First-principles data

We ran r²SCAN on AsCuFeNaTe in P3m1 and found that its mass density is 5.27 g/cm³, its ΔE vs. competing phases is 85 meV/atom and its cohesive energy Ec is 3.28 eV atom⁻¹.

We ran r²SCAN on Li2MnN2 in P42/nmc and found that its mass density is 3.37 g/cm³, its ΔE vs. competing phases is 186 meV/atom, its cohesive energy Ec is 3.64 eV atom⁻¹ and its total DOS at the Fermi energy is 0.20 per eV per atom.

We ran r2SCAN+U+rVV10 on Mn2O6UZn in R3 and found that its mass density is 7.02 g/cm³ and its ΔE vs. competing phases is 64 meV/atom.

We ran r2SCAN+rVV10 on rock-salt ScAs in Fm-3m and found that its mass density is 4.90 g/cm³, its ΔE vs. competing phases is -405 meV/atom, its cohesive energy Ec is 5.25 eV atom⁻¹ and its total DOS at the Fermi energy is 0.11 per eV per atom. Experimentally, ScAs (Fm-3m) has a cohesive energy of 945 kJ/mol (heats of formation).

When Tc4Os3Al in Pmma is calculated with r²SCAN, the mass density is 14.52 g/cm³, the ΔE vs. competing phases is 119 meV/atom, the cohesive energy Ec is 6.73 eV atom⁻¹ and the total DOS at the Fermi energy is 0.67 per eV per atom.

When C6N12Na3PbTi2 in R3 is calculated with r²SCAN, the mass density is 3.25 g/cm³, the ΔE vs. competing phases is 39 meV/atom, the cohesive energy Ec is 5.42 eV atom⁻¹ and the total DOS at the Fermi energy is 0.19 per eV per atom.

When Cr3Ge4Sc2 in Pnma is calculated with r²SCAN, the mass density is 6.01 g/cm³, the ΔE vs. competing phases is -22 meV/atom, the cohesive energy Ec is 4.24 eV atom⁻¹ and the total DOS at the Fermi energy is 0.41 per eV per atom.

When Cu2NiWS6 in P2/c is calculated with r2SCAN+rVV10, the mass density is 5.58 g/cm³, the ΔE vs. competing phases is 181 meV/atom, the cohesive energy Ec is 4.35 eV atom⁻¹ and the total DOS at the Fermi energy is 0.41 per eV per atom.

We ran r2SCAN+U on CuMgNiO4 in P-1 and found that its mass density is 5.01 g/cm³ and its ΔE vs. competing phases is 46 meV/atom.

We ran r²SCAN on Ca6NaNi3O12 in R32 and found that its mass density is 4.19 g/cm³, its ΔE vs. competing phases is 17 meV/atom and its cohesive energy Ec is 5.09 eV atom⁻¹.

When AlNO4 in Pmn21 (no spin) is calculated with r2SCAN+rVV10, the mass density is 2.68 g/cm³ and the cohesive energy Ec is 4.78 eV atom⁻¹.

When AlLi3S2 in P3m1 is calculated with r²SCAN, the mass density is 1.68 g/cm³ and the cohesive energy Ec is 3.37 eV atom⁻¹.

We ran r²SCAN on Ca3NiSi6 in R3m and found that its mass density is 2.82 g/cm³ and its total DOS at the Fermi energy is 0.257 per eV per atom.

We ran r²SCAN on AuMg2 in Pnma (no spin) and found that its mass density is 7.16 g/cm³, its cohesive energy Ec is 2.80 eV atom⁻¹ and its total DOS at the Fermi energy is 0.339 per eV per atom.

When Cs3LiGe4 in Pnma is calculated with r²SCAN, the mass density is 4.05 g/cm³, the ΔE vs. competing phases is -26 meV/atom and the cohesive energy Ec is 2.73 eV atom⁻¹.

When Li2NiMo3N6 in P6322 is calculated with r²SCAN, the mass density is 6.63 g/cm³, the ΔE vs. competing phases is 64 meV/atom, the cohesive energy Ec is 5.04 eV atom⁻¹ and the total DOS at the Fermi energy is 0.36 per eV per atom.

When CuMgNi2O4 in I4/mmm is calculated with r2SCAN+U, the mass density is 6.06 g/cm³ and the ΔE vs. competing phases is 62 meV/atom.

When Au2ISb in P3 is calculated with r2SCAN+rVV10, the mass density is 9.40 g/cm³, the ΔE vs. competing phases is 74 meV/atom, the cohesive energy Ec is 3.03 eV atom⁻¹ and the total DOS at the Fermi energy is 0.17 per eV per atom.

When Cr2PdRb2Te4 in P42/nnm is calculated with r2SCAN+rVV10, the mass density is 5.38 g/cm³, the ΔE vs. competing phases is 95 meV/atom, the cohesive energy Ec is 3.25 eV atom⁻¹ and the total DOS at the Fermi energy is 0.58 per eV per atom.

When B2NbW in I41md is calculated with r²SCAN, the mass density is 11.45 g/cm³, the ΔE vs. competing phases is -12 meV/atom, the cohesive energy Ec is 7.33 eV atom⁻¹ and the total DOS at the Fermi energy is 0.32 per eV per atom.

When BiF7Ru in Pnma is calculated with r2SCAN+rVV10, the mass density is 6.15 g/cm³, the ΔE vs. competing phases is 19 meV/atom and the cohesive energy Ec is 3.97 eV atom⁻¹.

When O5P2 in Pnma is calculated with r2SCAN+rVV10, the mass density is 2.71 g/cm³, the ΔE vs. competing phases is 36 meV/atom and the cohesive energy Ec is 5.18 eV atom⁻¹. In the lab, P4O10 (H-form, R3c) shows a density of 2.3 g/cm³. In the lab, P4O10 (phase not stated) shows a cohesive energy of 6734.3 kJ/mol (298 K).

We ran r²SCAN on AlN15V14 in R-3m and found that its mass density is 6.21 g/cm³, its ΔE vs. competing phases is 34 meV/atom, its cohesive energy Ec is 6.03 eV atom⁻¹ and its total DOS at the Fermi energy is 0.12 per eV per atom.

When BiSb2Se5 in C2/m is calculated with r2SCAN+rVV10, the mass density is 6.22 g/cm³, the ΔE vs. competing phases is 49 meV/atom and the cohesive energy Ec is 2.97 eV atom⁻¹.

We ran r2SCAN+rVV10 on At5GaMg in C2/m and found that its mass density is 7.06 g/cm³ and its ΔE vs. competing phases is 83 meV/atom.

We ran r²SCAN on GaIn2Mg in P63/mmc and found that its mass density is 5.58 g/cm³, its ΔE vs. competing phases is 164 meV/atom, its cohesive energy Ec is 2.28 eV atom⁻¹ and its total DOS at the Fermi energy is 0.42 per eV per atom.

We ran r²SCAN on LiMg8Zn4Ta7N20 in P1 and found that its mass density is 6.43 g/cm³, its ΔE vs. competing phases is 72 meV/atom and its cohesive energy Ec is 5.37 eV atom⁻¹.

When GeY2 in I4/mcm is calculated with r²SCAN, the mass density is 5.30 g/cm³, the ΔE vs. competing phases is 130 meV/atom, the cohesive energy Ec is 4.73 eV atom⁻¹ and the total DOS at the Fermi energy is 0.59 per eV per atom.

When Cr6Ta2Ti in I41/amd is calculated with r²SCAN, the mass density is 9.86 g/cm³, the ΔE vs. competing phases is 52 meV/atom, the cohesive energy Ec is 4.56 eV atom⁻¹ and the total DOS at the Fermi energy is 0.61 per eV per atom.

When delta-Sb2Te is calculated with r2SCAN+rVV10, the mass density is 6.46 g/cm³, the cohesive energy Ec is 2.77 eV atom⁻¹ and the total DOS at the Fermi energy is 0.05 per eV per atom.

We ran r²SCAN on Al17BeFe9 in I4mm and found that its mass density is 4.68 g/cm³, its ΔE vs. competing phases is 73 meV/atom, its cohesive energy Ec is 4.14 eV atom⁻¹ and its total DOS at the Fermi energy is 0.20 per eV per atom.

When HfLaO5Sb in C2221 (no spin) is calculated with r2SCAN+rVV10, the mass density is 7.27 g/cm³ and the cohesive energy Ec is 6.52 eV atom⁻¹.